bixbyite indium(III) oxide (#206), Ga-for-In substitution adjacent to a N-for-O substitution, charge +2, spin 1/2, on the In site with 6 O at a mean 2.19 Å, about C1 symmetry, nucleus: In with 6 O at 2.10 to 2.26 Å, 3.15 Å from the atom with the most spin / HSE06 hybrid DFT / quadrupole coupling eQVzz/h of ¹¹⁵In: 193 MHz / field-gradient asymmetry η: 0.42 / net spin on the atom (in its Voronoi cell): 0.006 electrons / net s spin on the atom (in its PAW sphere): 0.002 electrons / net p spin on the atom (in its PAW sphere): 0.003 electrons / net d spin on the atom (in its PAW sphere): 0.002 electrons